DFT results

DFT-r2SCAN predicts that an O atom (bonded to 3 Ga; 3.67 Å from the defect) at an O vacancy holding one H (charge +1; as H on metal; the missing O was bonded to 1 In and 2 Ga; nearest metals Ga at 1.9 Å, Ga at 2.1 Å, In at 2.3 Å, Zn at 2.8 Å and Zn at 3.1 Å) in amorphous-phase InGaZnO₄ (remark: such values missed their lab check; a learned potential made the glass; includes a lasting rearrangement of the glass) has a NQCC C_Q for ¹⁷O of 5.14 MHz and a η (EFG) of 0.23.